Calculated properties

amorphous InGaZnO4 of low density (5.24 g/cm³), O atom (bonded to 3 In and 1 Ga; 2.76 Å from the defect) at an O vacancy holding two H (charge +2; as one H on metal and a hydroxyl; the missing O was bonded to 2 Ga and 1 Zn; nearest metals Ga at 1.9 Å, Ga at 1.9 Å, Zn at 2.6 Å, In at 3.6 Å and Ga at 3.8 Å); HSE06 on r2SCAN geometries (remark: such values missed their lab check; a learned potential made the glass); nuclear quadrupole coupling constant C_Q of ¹⁷O -2.52 MHz